| compound | space group | case | method | remark | result |
|---|---|---|---|---|---|
| amorphous SiO2 of low density | - | one He atom, at one cell's lowest site, centred 3.04 Å from the nearest atom of the undisturbed glass, closest contact He to O 3.04 Å | r²SCAN+rVV10 | not checked against measurements; the glass is a bond-switching model | solution energy (relative to the free gas, negative if bound) -0.03 eV; zero-point energy (ZPE) contribution to the energy of solution 0.01 eV |
| two-atom system of uncharged P and Ca in free space | - | lowest electronic state found, unrestricted calculation | scalar-relativistic r²SCAN | - | number of excess majority-spin electrons at a distance of 0.15 Å 3; number of excess majority-spin electrons at a distance of 0.2 Å 3; number of excess majority-spin electrons at a distance of 0.25 Å 3; number of excess majority-spin electrons at a distance of 0.3 Å 3; number of excess majority-spin electrons at a distance of 0.35 Å 1; number of excess majority-spin electrons at a distance of 0.4 Å 1 |
| InGaZnO4 with an amorphous structure | - | O atom (bonded to 1 Ga and 3 Zn; 2.54 Å from the defect) at an O vacancy (charge +2; the missing O was bonded to 2 In and 1 Zn; nearest metals Zn at 2.0 Å, In at 2.1 Å, In at 2.3 Å, Zn at 2.7 Å and Zn at 3.1 Å) | DFT (r2SCAN) | not checked against measurements; a learned potential made the glass; without the cell's charged background, about 0.2 eV higher per unit of positive charge; with the core hole its sign may differ | initial-state oxygen 1s core-electron binding energy minus its mean value in the film without defects 0.06 eV; initial-state O 1s core-level binding energy shift relative to the same atom in the defect-free structure 0.32 eV |
| diamond cubic silicon | - | C_i-C_Si associate, charge 0, spin 1, about D2d symmetry, nucleus: Si with 4 Si at 2.35 to 2.36 Å, 7.22 Å from the atom with the most spin, mean of 8 alike | DD-PBE0 on HSE06 geometries | - | spin density integrated over the atom's Voronoi cell 0.008 electrons |
| the aqueous cleavage of the Si-N bond of Si(NH2)3-NHSiH3 (a cluster model of silicon nitride) by NH2O⁻ | - | 3 further explicit waters, etchant at 1 mol/L, associative path | ωB97M-V/SMD//B3LYP-D4 | this method missed its lab check; in ωB97M-V/SMD it lies below a neighboring minimum, so is no barrier from that side | TS3 free energy vs. free reactants (Si-N bond rupture, 25 °C) 49.0 kJ/mol |
| dissociation of adsorbed NiF into adsorbed Ni and F on Si-terminated NiSi2(111) | - | - | harmonic transition-state theory on rev-vdW-DF2 | this method missed its lab check on barriers; the saddle is mainly another motion than the bond's breaking | log10 of the forward rate coefficient in s⁻¹ at 200 °C 12.0; log10 of the forward rate coefficient in s⁻¹ at 300 °C 12.0; log10 of the forward rate coefficient in s⁻¹ at 400 °C 12.0; log10(k_rev/s⁻¹) at 300 °C, per site at unit coverages -1.0 |
| tetragonal polymorph of Hf0.5Zr0.5O2 (P42/nmc) with cerium replacing 37.5% of the host cations | - | relaxed lattice parameters and positions (zero stress), one Ce12Hf10Zr10O64 SQS, no configurational averaging | DFT (r2SCAN) | not checked against measurements; the tetragonal cell is distorted, and is tetragonal only on average | mean electronic dielectric constant 5.69 |
| surface-hydroxylated (0001) α-Al2O3 (areal density of bridging OH = 15.3 nm⁻²) | - | surface O atom (bonded to 2 Al, and to Zn of the adsorbate; accepting an H bond from O; 0.1 Å below the adsorbate-free surface's top heavy atom) beside the adsorbed product of the step O-H* + ZnEt2 → O-ZnEt* + C2H6, θ = 0.73 nm⁻² | PBEsol ΔSCF on r²SCAN+rVV10 geometries | its lab check passed, but had no case like this; the product may have lower forms | O 1s XPS binding energy referred to the vacuum level of the surface before adsorption and calibrated to a single measured peak 533.63 eV; EB(O 1s) − EB(substrate O 1s) -0.71 eV |
| monoclinic hafnium dioxide | - | Mo_Hf | r²SCAN with HSE06 band edges | less sure for a partly filled d or f shell; a charge may not be stable; the host's gap may be too narrow | (-1/-4) thermodynamic transition level above the valence band edge 5.50 eV; (-1/-4) thermodynamic transition level below the conduction band edge 0.18 eV |
| a-In–Ga–Zn–O with cation ratio In:Ga:Zn = 3:1:2 | - | In atom (bonded to 6 O at 2.13 to 2.33 Å), melt-quench model no. 1, without defects | LAK on r²SCAN geometries | such values missed their lab check, which had only other elements; a learned potential made the glass | indium-115 quadrupolar coupling C_Q -191 MHz |
| gas-phase reaction SbH2(NiPr2) → SbH + HNiPr2 | - | - | r²SCAN-D4//PBE0-D3(BJ) | not checked against measurements; the products need a change of spin | single-step enthalpy barrier at 298 K 146.3 kJ/mol |
| loss of one B atom from adsorbed BBB to the surface, forming B2* and B*, on Si-terminated WSi2(112) in the tetragonal phase | - | - | rev-vdW-DF2 | this method missed its lab check; the surface itself rearranges; a lower path, on which other bonds change too, may exist; only an estimate, as no saddle converged | transition-state energy relative to the adsorbed reactant 1.12 eV |
| wurtzite zinc(II) oxide | - | H_i-N_O associate, charge +1, spin 1/2, about Cs symmetry, nucleus: N with 1 H at 1.03 Å and 3 Zn at 1.98 to 2.30 Å, part of the defect and with the most spin | DD-PBE0 on HSE06 geometries | the sign means little, as η is near 1 | ¹⁴N nuclear quadrupole coupling constant 4.73 MHz |
| Pca2₁ ZrO2 with 9.38% Ca on cation sites, compensated by vacancies on 4.69% of O sites | - | stress-free, single Zr29Ca3O61 special quasirandom structure, lowest-barrier path found without constraints for polarization reversal in 32 formula units | HSE06 on r²SCAN+rVV10 geometries | the polar phase is strongly distorted | theoretical band gap Eg (at the transition state) 5.0 eV |
| gaseous HfCpF3⁻ | - | doublet, anion of: (cyclopentadienyl)trifluorohafnium | ωB97X-D3(BJ) | the ion is at best metastable | min ∠F-Hf-F 86 °; largest fluorine–hafnium–fluorine bond angle 138 ° |
| Ru(0001) (clean surface) | - | MoCl5 adsorbed on a full inhibitor layer of butylphosphonic acid (bound by BuPO3H2 → PC4H10O3* + ½ H2; 5.7 per nm²), 1.57 nm² surface unit cell | transition-state theory on r²SCAN+rVV10 | not checked against measurements; each molecule is taken to wait as the bound ion; the adsorbed precursor is ionized, so this holds only at about one per cell; the reference layer relaxed to a lower form; with estimated vibrations | Ea(molecular desorption, 400 °C) in the Arrhenius rate law 1.73 eV; log10 of the prefactor of molecular desorption in s⁻¹ at 400 °C 16.8; log10(k_des/s⁻¹) for molecular desorption at 250 °C 0.1; log10(k_des/s⁻¹) for molecular desorption at 400 °C 3.9; log10(k_des/s⁻¹) for molecular desorption at 550 °C 6.2 |
| aqueous cleavage of the B-O bond of B(OH)2-OSi(OH)3 (a cluster model of borosilicate glass) by HO2⁻ (keeping its O-O bond) | - | 3 additional explicit water molecules, 1 M etchant, associative mechanism | ωB97M-V/C-PCM//B3LYP-D4 | this method missed its lab check | Δ‡G at 25 °C (greatest increase from the reactants or any preceding local minimum) 48.3 kJ/mol; log10 k (Eyring, per bond, k in s⁻¹, 25 °C, 1 M etchant) 4.3 |
| MoCl5(a) + SiH3(a) → MoCl4(a) + SiH3Cl(a) on a Mo(110) surface | - | - | optB88-vdW//rev-vdW-DF2 | this method puts whole depositions too far uphill | ΔrE for separately adsorbed species -0.41 eV |
| the reaction Co(tmeda)(C2H5)Cl* → Co(tmeda)Cl* + C2H5* on Al/Co-terminated CoAl(110) | - | tmeda: tetramethylethylenediamine | harmonic transition-state theory on RPBE//rev-vdW-DF2 | a lower path, on which other bonds change too, may exist; no saddle, as the path falls straight to the products | log10(k_rev/s⁻¹) at 300 °C, per site at unit coverages 0.6 |
| 3C-gallium(III) phosphide | - | Tc-on-Ga substitution, total magnetization (μB): 0 for q = 0, 1 for q = -1 | DD-r²SCAN | such values missed their lab check | emission FWHM at 0 K for electron capture in charge state 0 0.15 eV; PL band width W(0 K) for hole capture by the -1 state 0.15 eV |
| single Cu adatom on C2/m CuAl(001) with mixed Al/Cu termination | - | ideal bulk cut, most stable termination, unit cell with β = 125° | RPBE + transition-state theory with r²SCAN vibrations | the same calculation in r2SCAN missed its lab check on pure metals' adatoms | log10 of the defect diffusivity along [0-10] in cm²/s at 300 °C -7.0; base-10 logarithm of the surface mass-transport coefficient δD in cm³ s⁻¹ in the [0-10] direction at 100 °C, stoichiometric material -27.3; base-10 logarithm of the surface mass-transport coefficient δD in cm³ s⁻¹ in the [0-10] direction at 300 °C, stoichiometric material -21.3; base-10 logarithm of the surface mass-transport coefficient δD in cm³ s⁻¹ in the [0-10] direction at 400 °C, stoichiometric material -19.6 |
| Si0.5Ge0.5(100) with OH and H coadsorbed at the Si and Ge sites, respectively, of every dimer, on alternate sides of the row | - | surface Si atom (bonded to O, Si and 2 Ge; 1.6 Å below the surface's top heavy atom; one of 2 alike) | HSE06 ΔSCF on r²SCAN+rVV10 geometries | one random arrangement of the alloy | Si 2p3/2 CEBE (vs. vacuum, calibrated to one measured line) 104.62 eV; EB(Si 2p3/2) − EB(substrate Si 2p3/2) 0.88 eV |
| reaction Ru(acac)2* → Ru(acac)* + acac* on Al-terminated RuAl(100) | - | acac: acetylacetonate | harmonic transition-state theory on r²SCAN+rVV10//rev-vdW-DF2 | the same calculation in rev-vdW-DF2 missed its lab check on barriers | log10 of the forward rate coefficient in s⁻¹ at 200 °C 3.8; log10 of the forward rate coefficient in s⁻¹ at 300 °C 5.5; log10 of the forward rate coefficient in s⁻¹ at 400 °C 6.7; log10(k_rev/s⁻¹) at 300 °C, per site at unit coverages 12.1 |
| hexagonal BaAg5 | P6/mmm, #191 | (0001)-oriented single crystal, current in the (0001) plane at 90° to [11-20], completely diffuse boundary scattering at the surfaces | r²SCAN + a Boltzmann size-effect model | not checked against measurements; its bulk resistivity comes from a calculation that missed its lab check | electrical resistivity at T = 295 K for a square cross-section interconnect line with 5 nm width 90.1 uOhm cm; electrical resistivity at T = 295 K for a square cross-section interconnect line with 10 nm width 63.1 uOhm cm; electrical resistivity at T = 295 K for a square cross-section interconnect line with 20 nm width 49.7 uOhm cm |
| h-BN-like GaN with 16.7% Er substitution on the cation sublattice, layers constrained to be planar | - | relaxed lattice parameters and positions (zero stress), one Ga40Er8N48 SQS, no configurational averaging | r²SCAN+rVV10 | the same calculation in HSE06 missed its lab check; 4f levels left out | theoretical band gap Eg (counting any defect levels) 1.6 eV |
| C dangling bond (backed by three Si, a C adatom over a second-layer C) near the interface of SiO2 on the polar faces of 4H-SiC | - | 0.5 Å into the amorphous SiO2 from interface 1, the Si face, (0001), of 4H-SiC against SiO2, total charge 0, reaction: C• + H2 → C-H + H | DFT (r2SCAN) | one path at one site in one model; the released atom ends up bonded, not free; only H's modes are counted; the same calculation in HSE06 missed its lab check | ZPE correction to the forward barrier (H) -0.089 eV; zero-point vibrational energy (ZPVE) correction to the forward barrier height, deuterium case -0.063 eV; ΔE_ZPE,rev (H) -0.230 eV; ΔZPE of the reverse barrier with deuterium -0.163 eV; zero-point energy contribution to ΔE of reaction, with hydrogen 0.141 eV; ZPE(final state) − ZPE(initial state), D isotope 0.100 eV |
| gaseous MoCpH(CO)2 | - | name: dicarbonyl(cyclopentadienyl)hydridomolybdenum | ωB97M-V without VV10//ωB97X-D3(BJ) | a ground state's spin is unsure | μ 3.49 D |
| bare Cu(110) | - | reaction [C4H9S]* + Hf(NMe2)4 → NMe2* + [C4H9S]Hf(NMe2)3 (Hf(NMe2)4 = tetrakis(dimethylamido)hafnium) at a full inhibitor layer of butanethiol (bound by BuSH → C4H9S* + ½ H2; 5.6 per nm²), less one molecule per cell,, 1.08 nm² cell | rev-vdW-DF2//r²SCAN+rVV10 | not checked against measurements; a higher saddle may lie on the way; a surface atom is drawn up, over an unknown barrier; an inhibitor lifts off the surface, over an unknown barrier; from a constrained structure, not a true saddle; the true top may be higher | ETS relative to the separated reactants 1.70 eV; reaction barrier from the adsorbed state 2.36 eV |
| a-In–Ga–Zn–O with cation ratio In:Ga:Zn = 10:1:1 | - | O atom (bonded to 4 In; 2.99 Å from the defect) at interstitial H (charge -1; as H on metal; nearest metals In at 1.8 Å, In at 2.1 Å, In at 2.8 Å, In at 2.8 Å and In at 2.8 Å) | LAK on r²SCAN geometries | such values missed their lab check; a learned potential made the glass; usually not the lowest form at this charge | electric quadrupole coupling constant C_Q of the O-17 nucleus -2.11 MHz |
| beta-gallia | - | H_i-Mg_Ga associate, lowest-energy structure taken separately for each charge | DD-r²SCAN | the supercell may bias an open shell's anisotropy; not checked against measurements | lowest eigenvalue of the elastic dipole tensor in charge state +1, with the Fermi level at the VBM (positive for lattice expansion) 3.2 eV; middle of the three eigenvalues of the elastic dipole P, charge state q = +1, Fermi level pinned at the VBM, P > 0 for expansion 7.0 eV; largest principal value of the elastic dipole tensor in charge state +1 with the Fermi level at the VBM (positive for lattice expansion) 10.7 eV |
| an isolated pair of neutral Be and Rh atoms | - | lowest electronic state found, spin-unrestricted | scalar-relativistic r²SCAN | - | number of excess majority-spin electrons at a distance of 1.5 Å 1; number of excess majority-spin electrons at a distance of 1.6 Å 1 |
| Pt(111) (clean surface) | - | reaction MoOF4 → MoOF3* + F*, 1.07 nm² surface unit cell | r²SCAN+rVV10 | this method missed its lab check on barriers; its electronic state is in doubt | reaction barrier from the adsorbed state 0.74 eV; ETS relative to the separated reactants 0.08 eV |